Calculated properties

compound	symmetry	system	functional	remark	result
halite-type AlN with iron replacing 16.7% of the host cations	-	σ = 0, single SQS configuration, Al40Fe8N48	r2SCAN+rVV10	an electronic state is unsure	mean qB(Al) 2.54 e; mean qB(Fe) 1.53 e; mean qB(N) -2.37 e
niobium monophosphide	No. 109	suspended (112)-oriented film, 0.66 nm in thickness,, thickness: 6 atomic layers, non-equivalent faces, top termination: Nb, top-side adsorbate: F (ordered, 3.4 atoms/nm²), T = 300 K, J ∥ [11-1]	PBEsol + non-self-consistent spin-orbit coupling on rescaled r2SCAN geometries	not checked against measurements; functionals differ widely on its moments	ballistic Landauer conductance per width 2.41 G₀/nm; ballistic conductance per unit cross-sectional area 0.286 ×10¹⁵ S/m²; ballistic G/A as a fraction of the bulk value 8.12; conductivity normalised by its bulk value at the same constant τ 4.84; ballistic conductance normalised by that of the bare film for the same transport direction 0.769
bare monoclinic ZrO2(-111)	-	C atom (bonded to 2 O and C, and to O of the surface) of intact adsorbed CF3COOH, coverage 0.75 per nm²	r2SCAN on r2SCAN+rVV10 geometries	at best metastable, as a reacted form is lower; a bond of the surface opens	Q_Bader of C (ground state) 1.74 e; Bader atomic charge q(C) in the core-hole final state, hole charge counted 0.55 e; number of electrons gained by the adsorbate on core-hole formation from Bader analysis, which overestimates the charge transfer 0.73
wurtzite AlN	P63mc	Li on Al's site next to Zn on Al's site, charge 0, spin 3/2, about Cs symmetry, nucleus: Al with 4 N at 1.87 to 1.89 Å, 1.89 Å from the atom with the most spin, mean of 2 alike, the higher in isotropic coupling's size of 2 such	HSE06	the isotropic part lacks core polarization	isotropic hyperfine parameter a for ²⁷Al -9.24 MHz; axial part b of the aluminum-27 hyperfine interaction (A∥ = A_iso + 2b) 0.38 MHz